Computed values

With r²SCAN, we obtain for GB diffusion of O in the Σ5 (210)[001] symmetric tilt GB of fcc Ag (remark: this method missed its lab check) an E_segr vs the solute in its ground-state site in bulk Ag (<0 = bound) of -0.57 eV.

Calculations on the gas-phase dissociation AsCl2(NiPr2)⁻ → AsCl2⁻ + NiPr2 with ωB97M-V//ωB97X-D3(BJ) (remark: not checked against measurements; a ground state's spin is unsure) yield an energy of dissociation at 0 K of 2.09 eV.

Calculations on the etch step (*Ge)2(*GeH)Ge(SH) + H2O(g) → (*Ge)2Ge(OH)(SH) + *GeH2 (H2O breaking the Ge-Ge dimer bond) on Ge(100)-(2×1), with one SH and one H on each dimer, and every SH on the same side of the row (at a site where one Ge atom starts bonded to S at 2.26, Ge at 2.45, Ge at 2.46, Ge at 2.50 Å, 1.28 nm² cell) with r²SCAN+rVV10 yield a bond distance of the new Ge–O bond in the final state of 1.81 Å and a bond distance of the new Ge–H bond in the final state of 1.53 Å.

Calculations on the gas-phase protolysis PtF6 + (CH3)3CNH2 → Pt((CH3)3CNH)F5 + HF with ωB97M-V//ωB97X-D3(BJ) (remark: this method missed its lab check on activation energies; strong spin-orbit coupling is left out) yield a ΔH‡(298 K) relative to separated reactants on the triplet surface of -105.8 kJ/mol.

With LC-ωPBE-D3(BJ)/SMD//B3LYP-D4, we obtain for H3O⁺-assisted cleavage of the Si–O bond by HF in water for the Si(GeH3)3-OH cluster model of SiGe (3 additional explicit water molecules, 1 M preassociated etchant, associative pathway) (remark: this method missed its lab check; no saddle was found, so a constrained structure stands in for it) a Gibbs free energy of TS2 (Si–O bond cleavage) relative to the separated reactants at 25 °C of 45.1 kJ/mol.

With DD-PBE0 on HSE06 geometries, we obtain for Rh replacing Al (RhAl) in α-aluminium oxide (R-3c) (charge -3, spin 1/2, about C1 symmetry, nucleus: Rh with 3 O at 2.05 to 2.12 Å and 1 Al at 2.29 Å, part of the defect and with the most spin) (remark: this charge is never the stable one) an integrated spin magnetization in the atom's Voronoi volume of 0.864 electrons.

Calculations on an O atom (bonded to 1 Ga and 2 Zn; 3.57 Å from the defect) at interstitial H (charge -1; as a hydroxyl; nearest metals Ga at 2.5 Å, Ga at 2.7 Å, Ga at 3.1 Å, Ga at 3.3 Å and Ga at 3.3 Å) in amorphous ternary oxide containing gallium and zinc in a mole ratio of 2 to 1 with r²SCAN (remark: such values missed their lab check; a learned potential made the glass; metals trap two of the electrons; includes a lasting rearrangement of the glass) yield a ¹⁷O QCC (C_Q) of 5.34 MHz and a quadrupole asymmetry parameter η of 0.66.

Calculations on the loss of one H atom from adsorbed CH2CHCH to the Pt(111) surface, leaving CH2CHC* and H* with harmonic transition-state theory on r²SCAN+rVV10//rev-vdW-DF2 (remark: the same calculation in rev-vdW-DF2 missed its lab check on barriers) yield a log10(kf/s⁻¹) at 200 °C of 10.4, a log10(kf/s⁻¹) at 300 °C of 10.9, a log10(kf/s⁻¹) at 400 °C of 11.3 and a log₁₀(k_−1/s⁻¹), reverse step, per site with θ = 1 for each reacting adsorbate, T = 300 °C of 7.2.